- dissociation of adsorbed CCCHCHCO into adsorbed CCHCHCC and O on Ir(100): harmonic transition-state theory on r2SCAN+rVV10//rev-vdW-DF2 (remark: the same calculation in rev-vdW-DF2 missed its lab check on barriers) 200 °C forward rate constant, log10(k/s⁻¹) 4.6, 300 °C forward rate constant, log10(k/s⁻¹) 5.9, 400 °C forward rate constant, log10(k/s⁻¹) 6.9, 300 °C reverse rate constant per site at unit coverages, log10(k/s⁻¹) 7.0
- zinc-blende GaAs [F-43m], Ga on As's site next to Ga on As's site, charge 0, spin 1, about Cs symmetry, nucleus: As with 4 Ga at 2.45 to 2.47 Å, 3.91 Å from the atom with the most spin: PBEsol on HSE06 geometries (remark: the ground state is unsure; not a gapped ground state in this method; the isotropic part lacks core polarization; in a test radical the isotropic part was over 25% off the all-electron value) Fermi contact hyperfine constant of ⁷⁵As 31.8 MHz, ⁷⁵As anisotropic hyperfine constant b (A∥ = a + 2b) -9.72 MHz